Computed values

Compound & Symmetry & Functional & Result \\
\hline
CuPt₂ScSr & I4̄m2, tetragonal & r2SCAN & interband ε2 (3 eV) 9.7; interband ε2 (5 eV) 6.4 \\
C15H15FN2O2 & P-1 & r2SCAN+rVV10 & electron effective mass 13.00 m_e \\
La2MgAg4Zn3 & P-4m2 & r2SCAN & formation energy -0.3 eV/atom \\
Nb4V2Ge3C3 & C2/c & r2SCAN & states at the Fermi level per eV per atom of its element (Nb 4d) 0.52; states at the Fermi level per eV per atom of its element (V 3d) 1.07; states at the Fermi level per eV per atom of its element (Ge 4s) 0.032; states at the Fermi level per eV per atom of its element (Ge 4p) 0.21; states at the Fermi level per eV per atom of its element (C 2p) 0.077 \\